| Crystal | Symmetry | Theory | ΔEf [eV/atom] | experiment |
|---|---|---|---|---|
| Y₂MnRu₃Si₄ (yttrium manganese ruthenium silicide) | C222 | DFT (r2SCAN) | -0.9 | - |
| intermetallic Cu₃ZnGa₂ | P4/mmm | DFT (PBEsol) | -0.1 | - |
| Sc2PdAu | Fm-3m | hybrid DFT (HSE06) | -0.9 | - |
| ordered Mg₀.₅Hg₀.₅Se | Pmn2₁ | PET-OMAD-S (machine-learned potential) | -0.7 | - |
| intermetallic MgLaAg₂ | R-3m | MS-B86bl | -0.3 | - |
| ZnCd₂HgS₃Se | Pm | MACE-MPA-0 (machine-learned potential) | -0.5 | - |
| NbC (niobium carbide) | Cmcm | DFT (PBEsol) | -0.3 | NbC (Fm-3m): formation enthalpy -0.715 eV/atom (298 K) |
| intermetallic CaRu₂Al₃ | P4/mmm | TM | -0.5 | - |